Computed values

Pb6S5Se [P2/m], neutral antisite Se on the S sublattice (site 3 of 3), 24-atom cell, from the pure elements by rSCAN (remark: doubtful: it includes the strain energy of another functional's geometry) => ΔE_f 0.00 eV
C2CdO6Zn [R-3], neutral C interstitial, 40-atom cell, from the pure elements by DFT (r2SCAN) (remark: doubtful: it includes the strain energy of another functional's geometry) => ΔE_f 3.97 eV
Nb2P3Ta [Cm], neutral vacancy on the Nb sublattice (site 4 of 4), 36-atom cell, from the pure elements by DFT (PBEsol) (remark: doubtful) => ΔE_f 4.76 eV
FeB-type TiSi [Pnma], neutral Ti vacancy, 32-atom cell, Ti-rich by MACE-MPA-0 (machine-learned potential) => ΔE_f 3.01 eV
Al4As2PSb [Pm], neutral As interstitial, 32-atom cell, from the pure elements by PBEsol+D3 (remark: doubtful: it includes the strain energy of another functional's geometry) => ΔE_f 2.30 eV
2H-CSi, neutral antisite Si on the C sublattice, 48-atom cell, Si-rich by vdW-DF-C09 (remark: doubtful: it includes the strain energy of another functional's geometry) => ΔE_f 3.88 eV
Ni5Pt3Si8 [Pm], neutral vacancy on the Ni sublattice (site 4 of 5), 32-atom cell, from the pure elements by DFT (PBE) => ΔE_f 1.78 eV
HfReSi [P31m], neutral antisite Hf on the Re sublattice, 27-atom cell, from the pure elements by optB88-vdW (remark: doubtful: it includes the strain energy of another functional's geometry) => ΔE_f 1.55 eV